orthorhombic Ti₃O₃N₂ (Cmcm), Ti interstitial; r2SCAN with HSE06 band edges (remark: further charges may be stable); classical activation barrier to radiationless hole capture at a centre of charge +3: 0.63 eV
smithsonite (zinc carbonate) (R3̄c), O-site F; r2SCAN with HSE06 band edges; classical activation barrier to radiationless hole capture at a centre of charge 0: 0.20 eV
monoclinic GeTa₂O₆ (Cc), Ta interstitial; r2SCAN with HSE06 band edges (remark: further charges may be stable); classical activation barrier to radiationless hole capture at a centre of charge +3: 0.23 eV
cubic Mg₆TiO₈ (Fm3̄m), Ti-site Nb; r2SCAN with HSE06 band edges (remark: further charges may be stable); classical activation barrier to radiationless hole capture at a centre of charge 0: 2.88 eV
rhombohedral double perovskite Ba₂BiSbO₆, O-site F; r2SCAN with HSE06 band edges; classical activation barrier to radiationless hole capture at a centre of charge -1: 0.11 eV; PL peak position for radiative hole capture by the -1 charge state: 0.71 eV
Sr2ZrO4 (Pbam), Fe on Zr's site; r2SCAN with HSE06 band edges (remark: further charges may be stable); classical electron capture barrier ΔEb (initial charge 0): 0.60 eV
Mg2TiO4 (P4122), Nb on Ti's site; r2SCAN with HSE06 band edges; classical activation barrier to radiationless hole capture at a centre of charge 0: 2.77 eV
SrZrF6 (Cmme), Nb on Zr's site; r2SCAN with HSE06 band edges; classical activation barrier to radiationless hole capture at a centre of charge 0: 3.29 eV
wolframite indium niobate, In interstitial; r2SCAN with HSE06 band edges (remark: further charges may be stable); classical activation barrier to radiationless hole capture at a centre of charge +1: 1.17 eV
CuNbO3 (P21/c), interstitial Cu; r2SCAN with HSE06 band edges; classical electron capture barrier ΔEb (initial charge +2): 0.18 eV
M'-lutetium tantalate, Ta interstitial; r2SCAN with HSE06 band edges; classical activation barrier to radiationless hole capture at a centre of charge +4: 0.67 eV
scheelite-type dysprosium niobate, O-site F; r2SCAN with HSE06 band edges (remark: further charges may be stable); classical activation barrier to radiationless hole capture at a centre of charge 0: 2.83 eV
cubic silver hexafluoroantimonate (Ia3̄), Sb-site Ni; r2SCAN with HSE06 band edges (remark: further charges may be stable); classical activation barrier to radiationless hole capture at a centre of charge -2: 0.47 eV
Zn2As2O7 (C2/c), N on O's site, site 8f at 0.13 0.5 0.77; r2SCAN with HSE06 band edges; classical electron capture barrier ΔEb (initial charge 0): 0.54 eV; emission peak energy for radiative electron capture in charge state 0: 1.42 eV
Ag2HfF6 (P-62m), Ta on Hf's site; r2SCAN with HSE06 band edges (remark: further charges may be stable); classical activation barrier to radiationless hole capture at a centre of charge 0: 1.17 eV
monoclinic CuNb₁₃O₃₃ (C2/m), Cu-on-Nb antisite defect, Wyckoff site 4i, x = 0.14, y = 0, z = 0.97; r2SCAN with HSE06 band edges (remark: further charges may be stable; By its imaginary polar vibration the perfect crystal would distort at 0 K, and these numbers are for the undistorted form); classical electron capture barrier ΔEb (initial charge -2): 0.51 eV; emission peak energy for radiative electron capture in charge state -2: 1.15 eV